{"compound": "PdZn3", "space_group": "I4/mmm", "method": "r²SCAN, from the optical spectrum", "plasma energy of the free electrons [eV]": 7.18}
{"compound": "Cs2RuO4", "space_group": "Pnma", "method": "r²SCAN", "density [g/cm³]": 4.51, "cohesive energy [eV/atom]": 4.21}
{"compound": "Ag2ZnSiO4", "space_group": "Pc", "method": "HSE06", "theoretical band gap [eV]": 2.24}
{"compound": "AgCuHgGeTe4", "space_group": "I-4", "method": "r²SCAN", "net magnetic moment [μB per atom]": 0.00}
{"compound": "As4SeS2", "space_group": "R-3m", "method": "r²SCAN+rVV10", "density [g/cm³]": 4.82, "energy above competing phases [meV/atom]": 90, "cohesive energy [eV/atom]": 3.05, "states at Fermi level [per eV per atom]": 0.02}
{"compound": "B3 magnesium selenide", "observed": "band gap 4.0 eV (zincblende)", "method": "G0W0 from r²SCAN", "electrons' onset of fast impact ionisation by G0W0 [eV]": 8.81, "theoretical band gap by G0W0, as the ionisation rates use it [eV]": 4.56, "holes' onset of fast impact ionisation by G0W0 [eV]": 11.3, "lifetime of electrons 15 eV above the conduction bottom by G0W0 [fs]": 0.65}
{"compound": "Ba3ZnO4", "space_group": "Pnma", "method": "TASK", "theoretical excess of the least direct gap over the band gap in TASK [eV]": 0.00}
{"compound": "Ge3TeSe2", "space_group": "P3m1", "method": "Boltzmann equation in r²SCAN+rVV10", "share of the lattice thermal conductivity that is tunnelling between modes at 300 K by the Boltzmann equation in r2SCAN [%]": 10.14, "ratio of the best direction's lattice thermal conductivity to the worst's at 300 K by the Boltzmann equation in r2SCAN": 2.07, "lattice thermal conductivity in its worst direction at 300 K by the Boltzmann equation in r2SCAN [W/(m K)]": 1.23, "mean width of the phonons, as a share of their frequency, at 300 K by the Boltzmann equation in r2SCAN [%]": 2.98, "mean lattice thermal conductivity at 300 K by the Boltzmann equation in r2SCAN [W/(m K)]": 2.11}